hybrid DFT (HSE06) gives the O$_{i}$-Si$_{Hf}$ complex in monoclinic hafnia (charge -1, spin 1/2, about C1 symmetry, nucleus: Hf with 8 O at 2.06 to 2.37 Å, 2.16 Å from the atom with the most spin) (remark: this charge is never the stable one; the isotropic part lacks core polarization) a ¹⁷⁷Hf HFC principal value A$_{ii}$ (lowest in magnitude) of -18.0 MHz, a ¹⁷⁷Hf HFC principal value A$_{ii}$ (second largest in magnitude) of -18.3 MHz and a largest-magnitude principal value of the ¹⁷⁷Hf hyperfine tensor of -19.8 MHz.

B3LYP-D4/C-PCM gives the first transition state in the aqueous cleavage of the Si-C bond of SiF3-CH3 (a cluster model of a low-k organosilicate) by OH⁻ (1 further explicit water, etchant at 1 mol/L, associative path; at this point: Si-O forms and H transfer) an interatomic distance r(Si-C) for the bond to the departing group of 1.818 Å, an absolute value of the imaginary frequency of 51 1/cm, a Si···O distance for the bond being formed of 3.031 Å and a ∠(forming bond, bond to LG) of 80 °.

rev-vdW-DF2 on r2SCAN+rVV10 geometries predicts that a single Fe adatom on suspended graphene with a tetravacancy made by removing one C atom and its three neighbours, each of its 6 edge atoms terminated by one H (remark: the same calculation in r2SCAN+rVV10 missed its lab check) has an E$_{ads}$ at the most favorable site, referenced to the isolated atom, positive for binding of 2.01 eV, an E$_{TS}$ (through-sheet penetration, free atom = 0) of -1.26 eV, an energy of the most strongly bound site measured from the adatom state on the pristine sheet of -1.46 eV and a ΔE$_{TS}$ for passing through the sheet (ref. adatom on pristine sheet) of -0.71 eV.

DFT-PBEsol gives anatase TiO2 ((112) film at +0.5% biaxial strain, space group C2/c, the ideal anatase cell's axes a ≤ b) (remark: not checked against measurements) a unit cell parameter a of 3.772 Å, a length of lattice vector b of 3.772 Å, a c of 9.581 Å, a formula-unit volume of 34.08 Å^3 and a maximum lattice angle deviation from 90° of 0.5 °.